## AgAl4Co2(11-20) (space group R3m, rhombohedral), 4.2 Å slab
PBEsol results
density of states within about 0.2 eV of the Fermi level: 0.837 states/eV per atom
spin polarisation near the Fermi level: -33.55 %
largest spin moment on one atom: 1.591 μB

## Ag4AuBa5 (space group P4/mmm, tetragonal)
r²SCAN results
lattice constant a: 4.072 Å
lattice constant c: 20.24 Å
density: 6.509 g/cm³
mean distance to the nearest neighbour: 3.506 Å
shortest distance between two atoms: 3.465 Å